We ran ωB97X-D3(BJ) on an intermediate species in the vapor-phase oxidative addition RuCl2(CO)2 + N2H4 → Ru(NH2)2Cl2(CO)2 (spin multiplicity 1, containing both the breaking and the forming bonds) and found that its length of the nitrogen–nitrogen bond that breaks during the reaction is 1.44 Å, its Mayer bond order of the N-N bond cleaved in the reaction is 1.08, its r_Ru–N (bond formed during the reaction) is 2.11 Å and its MBO of the Ru–N bond that forms in the reaction is 0.36.